Computed values

## Sr9YAg4Zn2 [P1], close pair
optPBE-vdW results
density of electronic states g(E) within roughly 0.4 eV on either side of the Fermi level: 0.890 states/eV per atom

## orthorhombic AgZn₄ [Immm, no. 71]
PET-OMat-S (machine-learned potential) results
E_f: -0.02 eV atom⁻¹

## TiRhPtCu [P-1]
PBEsol results
atomic volume: 13.6 Å^3/atom

## tetragonal SmRuGe [P4/nmm, no. 129]
PBEsol+DMFT results
maximum PM-phase persistent d-shell moment: 0.064 μB
largest instantaneous d-electron local moment: 1.468 μB
QP mass enhancement: 1.056

## triclinic MgMn₂P₂O₈F₂ [P1, no. 1]
r2SCAN results
maximum local spin moment: 3.455 μB

## Ca12SnSi3O4 [Im-3m]
PBE0 results
theoretical VBM–CBM gap: 1.05 eV

## cubic YbPt₃ [Pm3̄m, no. 221]
r2SCAN+rVV10 results
remark: doubtful: it includes the strain energy of another functional's geometry
E_f: -0.94 eV atom⁻¹

## rhombohedral Sc₂SbTe [R3̄m, no. 166]
r2SCAN results
lattice parameter along the a axis: 4.160 Å
unit-cell parameter c: 20.46 Å

## trigonal Sr₃Cu₂Fe₂As₄ [P3̄m1, no. 164], Eu_Sr (next to 6 As and 6 Cu), 1 in 9
r2SCAN results
density of electronic states g(E) within roughly 0.4 eV on either side of the Fermi level: 0.579 states/eV per atom
near-EF spin polarization: 22.97 %
total spin magnetic moment of the cell: 27.63 μB
maximum local spin moment: 6.845 μB

## (1 0 0) tetragonal CaNi₂In₂ surface [I4/mmm, no. 139], 8.6 Å film
HSE06 results
density of electronic states g(E) within roughly 0.2 eV on either side of the Fermi level: 0.465 states/eV per atom

## hexagonal Hf₂CSi [P6₃/mmc, no. 194]
r2SCAN results
lattice parameter along the a axis: 3.275 Å
unit-cell parameter c: 13.31 Å

## Nb₂CSSe, neutral V_Nb (6-fold site) in a sheet, 35-atom cell
r2SCAN results
vertical distance between the top and bottom atoms: 5.778 Å
mean outward NN displacement Δr around the defect: 0.010 Å
displacement d_max of the most displaced host atom: 0.145 Å

## trigonal ScMn₃Ni₈ [P3m1, no. 156], Zn_Ni (site 1 of 4), 1 in 24
r2SCAN results
density of electronic states g(E) within roughly 0.4 eV on either side of the Fermi level: 0.774 states/eV per atom
near-EF spin polarization: -47.23 %
total spin magnetic moment of the cell: 46.53 μB
maximum local spin moment: 4.023 μB

## monoclinic Co₂Pt₄CuAl [Cm, no. 8]
HSE06 results
magnetic moment: 0.63 μB/atom

## Y4BiAsTe2 [P2/m], neutral As vacancy, 32-atom cell, from the pure elements
r2SCAN results
defect formation enthalpy ΔHf: 4.76 eV

## Ba2ZnIn [Fm-3m], (110) surface, 8.7 Å film
AM05 results
remark: doubtful: it includes the strain energy of another functional's geometry
E_surf: 0.60 J/m2

## AuGa5Te8 [C2], Br substituting for Te (site 2 of 4), 1 in 16
HSE06 results
remark: doubtful
energy of substitution: 0.17 eV

## triclinic AgP₂BiS₆ [P1̄, no. 2], As_S (site 2 of 6), 1 in 24
TM results
remark: doubtful: it includes the strain energy of another functional's geometry
energy of substitution: 1.58 eV

## orthorhombic Ca₂Ir₄CuGe₃ [C222, no. 21]
PBEsol results
density of electronic states g(E) within roughly 0.4 eV on either side of the Fermi level: 0.394 states/eV per atom

## tetragonal Zn₂GeO₄ [I4₁/amd, no. 141], B_Ge, 1 in 4
r2SCAN results
theoretical HOMO-LUMO gap: 0.000 eV

## monoclinic CaFeTaO₅ [C2/c, no. 15]
r2SCAN results
theoretical widest band gap in the vicinity of the Fermi level: 2.291 eV
theoretical HOMO-LUMO gap: 2.291 eV

## AgHg2InS4 [I-42m]
PET-MAD-S 1.6 (machine-learned potential) results
bulk modulus B0: 54 GPa

## trigonal Sr₅Ta₂Sb₂O₁₅ [P3m1, no. 156]
HSE06 results
calculated density: 6.659 g/cm^3
mean nearest-neighbor separation: 2.050 Å
lattice parameter along the a axis: 5.653 Å
unit-cell parameter c: 11.57 Å
average distance d_avg from Ta to the 3 nearest atoms: 1.897 Å
average distance d_avg from Sb to the 3 nearest atoms: 1.917 Å

## triclinic Ga₃AlN₂Sb₂ [P1, no. 1], neutral V_Sb (next to 2 Al, 2 Ga and 4 Sb), 32-atom cell, from the pure elements
SCAN+rVV10 results
remark: doubtful: it includes the strain energy of another functional's geometry
defect formation enthalpy ΔHf: 0.95 eV